{"formula": "KVO2(IO3)2·H2O", "sg": "P2_12_12_1", "xc": "HSE06", "theoretical smallest direct band-gap energy Eg,dir [eV]": 4.57, "theoretical energy gap including spin-orbit interaction [eV]": 4.45, "theoretical lowest direct energy gap with spin–orbit effects [eV]": 4.53}